Computed values

[r2SCAN] Ag5CuV2O8 (P1): B0 = 70 GPa
[r2SCAN] chalcopyrite-type AgFeS2: B0 = 66 GPa
[r2SCAN+U] Ni4O2(OH)3F (P2/m): B0 = 99 GPa
[r2SCAN] La6Ac2O10NF (Pm): B0 = 104 GPa
[r2SCAN] Ca6Mg21Si2 (R3m): B0 = 36 GPa
[r2SCAN] TiFe3Si2 (P-3m1): B0 = 257 GPa
[r2SCAN] Ba2LaReO6 (P-1): B0 = 131 GPa
[r2SCAN] TiRe4Si (Cmmm): B0 = 312 GPa
[r2SCAN] TbSnGe (Cmcm): B0 = 72 GPa
[r2SCAN] CuZn2AlS4 (Pc): B0 = 82 GPa
[PBEsol] CsSc9Se12 (P31m): B0 = 33 GPa
[r2SCAN] BaPdSe (Cmcm): B0 = 40 GPa
[LDA] Ta6Pd16Al7 (Fm-3m): B0 = 209 GPa
[r2SCAN] PtZnSn (F-43m): B0 = 122 GPa
[r2SCAN] Cr2AuB2 (I-4m2): B0 = 198 GPa
[r2SCAN+rVV10] Mg5Bi2Te2 (I-42d): B0 = 37 GPa
[r2SCAN] NaTcO3 (Pn-3): B0 = 91 GPa
[r2SCAN+rVV10] h-BN (P63/mmc): B0 = 145 GPa; vs measured: bulk modulus = 36 GPa (h-BN)
[r2SCAN] TiVAl2 (I4/mmm): B0 = 115 GPa
[r2SCAN] HfCoRuGa (F-43m): B0 = 207 GPa
[PBEsol] Zr13Nb3N16 (Pm-3m): B0 = 279 GPa
[r2SCAN] InSi24Sb8 (P-3m1): B0 = 30 GPa
[r2SCAN+rVV10] wurtzite CdTe (P63mc): B0 = 42 GPa; vs measured: CdTe (4-coordinated): bulk modulus = 42 GPa
[r2SCAN+rVV10] LiAsTeO6 (P42nm): B0 = 177 GPa